Q: What does RPBE//r2SCAN+rVV10 give for the reaction Ni(CO)4 → Ni(CO)3* + CO* (dissociative adsorption) on bare Ta(110) (1.23 nm² cell) (remark: r2SCAN+rVV10 missed its lab check on barriers)?
A: The activation energy from the adsorbed state is 0.26 eV, the ΔE_TS with reactants at infinite separation as reference is -3.82 eV and the reverse barrier is 0.12 eV.

Q: What does r2SCAN ΔSCF on r2SCAN+rVV10 geometries give for a Ti atom (in C6H18N3Ti; bonded to 3 N, and to 3 N of the surface) of reacted Ti(NMe2)4 (split into C6H18N3Ti (on N and Si) and C2H6N (on Si)) on bare β-Si3N4(0001) (coverage 0.67 per nm²) (remark: not checked against measurements; the surface is metastable, as it has a lower form; other products may be lower; less sure for a transition metal in a compound)?
A: The initial-state part of the Ti 2p3/2 shift (relative to Ti bonded to 4 N in gaseous Ti(NMe2)4) is 3.50 eV.